DFT results

## ZrTe2 [R-3m]
HSE06+D3(BJ) results
average DOS within approximately ±0.2 eV of the Fermi level: 0.203 states/eV per atom
average Fermi velocity: 5.889 10⁵ m/s

## GaAl2As2P [Cm]
r²SCAN results
mean P-site bond distance (CN = 4): 2.382 Å